First-principles data

clean (110) facet of W, tricarbonyl(cycloheptatriene)molybdenum adsorbed on a full inhibitor layer of (dimethylamino)trimethylsilane (bound by SiMe3(NMe2) → SiC5H14N* + ½ H2; 2.0 per nm²), lateral cell area: 1.48 nm² by r2SCAN+rVV10 (remark: not checked against measurements) -> molecular adsorption energy (negative if bound) -0.64 eV
amorphous SiO2 with 4.1 OH per nm², bis(ethylbenzene)molybdenum adsorbed on a full inhibitor layer of (dimethylamino)trimethylsilane (bound by SiMe3(NMe2) + H* → SiC3H9* + C2H7N; 2.8 per nm²), less one molecule per cell,, 1.45 nm² cell by rev-vdW-DF2//r2SCAN+rVV10 (remark: not checked against measurements; one patch of a glass that a learned potential made; the slab has a lower form) -> molecular adsorption energy (negative if bound) -0.78 eV
bare TiN(100), TiCl4 adsorbed on a full inhibitor layer of butanethiol (bound by BuSH → C4H9S* + ½ H2; 5.6 per nm²), 1.78 nm² cell by r2SCAN+rVV10 (remark: not checked against measurements; the reference layer relaxed to a lower form) -> molecular adsorption energy (negative if bound) -0.38 eV
unpassivated a-HfO2 slab without adsorbates, (dimethylamino)trimethylsilane adsorbed, lateral cell area: 1.19 nm² by r2SCAN+rVV10 (remark: one patch of a glass that a learned potential made) -> molecular adsorption energy (negative if bound) -1.80 eV
NH2/NH-terminated amorphous Si3N4 (4.3 NH2/nm², 4.3 NH/nm²), tetrakis(dimethylamido)hafnium adsorbed on a full inhibitor layer of butyltrihydroxysilane (bound by Si(nBu)(OH)3 + NH2* → SiC4H11O3* + NH3; 3.4 per nm²), lateral cell area: 1.16 nm² by HSE06-D3(BJ)//r2SCAN+rVV10 (remark: not checked against measurements; one patch of a glass that a learned potential made; the slab has a lower form) -> molecular adsorption energy (negative if bound) -0.78 eV
clean (110) facet of Mo, MoCl5 adsorbed on a full inhibitor layer of pentanenitrile (bound by BuCN → C5H8N* + ½ H2; 2.6 per nm²), less one molecule per cell,, lateral cell area: 1.54 nm² by r2SCAN+rVV10 (remark: not checked against measurements) -> molecular adsorption energy (negative if bound) -6.13 eV
clean (0001) facet of Ru, (1,3-cyclohexadiene)(p-cymene)ruthenium adsorbed on a full inhibitor layer of (dimethylamino)trimethylsilane (bound by SiMe3(NMe2) → SiC5H14N* + ½ H2; 1.9 per nm²), less one molecule per cell,, lateral cell area: 1.57 nm² by optB88-vdW//r2SCAN+rVV10 (remark: not checked against measurements) -> molecular adsorption energy (negative if bound) -1.74 eV
hydroxylated monoclinic ZrO2(-111) facet bearing 4.5 bridging OH groups per square nanometer, HfCl4 adsorbed on a full inhibitor layer of ethanol (bound by EtOH + OH* → C2H5O* + H2O; 4.5 per nm²), less one molecule per cell,, lateral cell area: 1.33 nm² by ωB97M-V//r2SCAN+rVV10 (remark: not checked against measurements; includes a rearrangement of the surface) -> molecular adsorption energy (negative if bound) -3.33 eV